Within r2SCAN, Mg3NCl3 (Pm-3m) is found to have a mean electron mass of 0.27 m_e.

Within SCAN, Al₆NP₂As₃ (P3m1) is found to have a volume of 19.8 Å³/atom.

Within MACE-MPA-0 (machine-learned potential), Cd₄SSeTe₂ (Pm) (at 4 gigapascals) is found to have a volume of 29.8 Å³/atom.

GaSc4N5 (R-3m) was studied in PBE, where its density equals 4.769 g/cm³, its mean distance to the nearest neighbour equals 2.226 Å, its lattice constant a equals 3.170 Å, its lattice constant c equals 38.35 Å and its mean distance from the Ga site to its 6 nearest neighbours equals 2.186 Å.

Within r2SCAN, BaCaPd₄P₄ (I4/mmm) is found to have a density of 6.664 g/cm³, a mean distance to the nearest neighbour of 2.577 Å, a lattice constant a of 5.984 Å, a lattice constant c of 10.12 Å and a mean distance from the P site to its 6 nearest neighbours of 2.524 Å.

LaInSc₂O₆ (R3) was studied in MACE-MPA-0 (machine-learned potential), where its elastic constant C44 equals 42.39 GPa.

Ti₃NiPd₂Ge₃ (Amm2) was studied in AM05 (remark: doubtful: it includes the strain energy of another functional's geometry), where its energy of formation equals -0.73 eV/atom.

Within PBE, CdMgSSe (P3m1) is found to have an energy of formation of -0.96 eV/atom.

CdFeO₂ (P4/mmm) was studied in LAK, where its net moment equals 1.01 μB/atom.

TaNbAsP (Cm) was studied in PET-OMAD-S (machine-learned potential), where its bulk modulus equals 177 GPa.

Within PBE, iridium(III) selenide (Pbcn) (under biaxial strain of +3% in the (001) plane) is found to have a computed band gap of 0.00 eV.

Within PBE, Mo6NiSe8 (R-3) is found to have an energy of formation of -0.41 eV/atom.